Within HISS, a B interstitial in m-HfO2 (M_tot = 0 μ_B at q = +3, M_tot = 1 μ_B at q = +2, metastable state at q = +3) (remark: one charge is never the lowest (negative U); such values missed their lab check) is found to have a vertical photoionization energy (electron release from charge +2) of 4.07 eV.
Nb substituting for Si in beta-Si3N4 in P63/m, No. 176 (spin state with total moment 1 μB for defect charge -2 and 0 μB for defect charge -3) was studied in r2SCAN meta-GGA (remark: one charge is never the lowest (negative U); one charge would lose its carrier to a band; such energies were too low in their lab check), where its vertical photoionization energy (electron release from charge -3) equals 1.78 eV and its vertical emission energy if radiative (hole capture at charge -3) equals 3.21 eV.
C on O's site in β-Ga2O3 in C2/m (on the O site with 3 Ga neighbours at a mean 1.87 Å, net spin 0 μB at charge 0 and 1 μB at charge -1) was studied in HISS (remark: such values missed their lab check), where its vertical photoionization energy (electron release from charge -1) equals 2.86 eV.
N on O's site in InGaZnO4 in P2/m (with its cations ordered, on the O site with 2 Ga + 2 Zn neighbours at a mean 1.99 Å, net spin 1 μB at charge +2 and 2 μB at charge +1, in a metastable form at charge +1) was studied in DD-r2SCAN (remark: one charge is never the lowest (negative U); such values missed their lab check), where its vertical photoionization energy (electron release from charge +1) equals 1.53 eV and its vertical emission energy if radiative (hole capture at charge +1) equals 2.55 eV.